Computed values

| compound | symmetry | method | remark | configurational energy relative to the ordered P4/mmm structure containing 33% unlike pairs [meV/atom] |
|---|---|---|---|---|
| BaSrHf2O6 | Fm-3m | rev-vdW-DF2 | doubtful: it includes the strain energy of another functional's geometry | 3.963 |